DFT results

We ran DFT-r2SCAN on Zr2Si2AsTe (I4/mmm) and found that its total magnetic moment per atom is 0.00 μB per atom.
We ran DFT-r2SCAN on Ir6Sn4GeB2 (Amm2) and found that its total magnetic moment per atom is 0.00 μB per atom.
We ran DFT-r2SCAN on Ra₅Cl₂F₈ (I4/mmm, tetragonal) and found that its total magnetic moment per atom is 0.00 μB per atom.
When EuRu₂C₂ (Fddd, orthorhombic) is calculated with DFT-r2SCAN, the total magnetic moment per atom is 1.38 μB per atom.
We ran DFT-r2SCAN on IrGa₃ (Cmcm, orthorhombic) and found that its total magnetic moment per atom is 0.00 μB per atom.
We ran DFT-r2SCAN on UAu₂Pb (P6₃/mmc, hexagonal) and found that its total magnetic moment per atom is 0.00 μB per atom.
We ran HSE06+D3 on BeAl₂Te₄ (I-4, tetragonal) and found that its total magnetic moment per atom is 0.00 μB per atom.
When rocksalt lutetium(III) nitride is calculated with DFT-PBE, the total magnetic moment per atom is 0.00 μB per atom.